A surface Zn atom (bonded to 3 O, and to O of the adsorbate; 1.6 Å below the adsorbate-free surface's top heavy atom) beside adsorbed atomic O on bare amorphous InGaZnO4 (coverage 0.86 per nm²) was studied in r²SCAN ΔSCF on r²SCAN+rVV10 geometries (remark: its lab check passed, but had no case like this; one small patch, and a learned potential made the glass; a bond of the surface opens), where its core-level Zn 2p3/2 binding-energy shift (relative to the substrate's own line) equals 0.76 eV, its initial-state part of the Zn 2p3/2 shift (relative to the substrate's own line) equals 0.57 eV and its final-state (screening) part of the Zn 2p3/2 shift (relative to the substrate's own line) equals 0.19 eV. A surface Zn atom (bonded to 3 O; 0.3 Å below the surface's top heavy atom; one of 8 alike) of ZnO(10-10) (wurtzite, clean surface) was studied in HSE06 ΔSCF on r²SCAN+rVV10 geometries, where its core-level Zn 2p3/2 binding-energy shift (relative to the substrate's own line) equals 0.88 eV.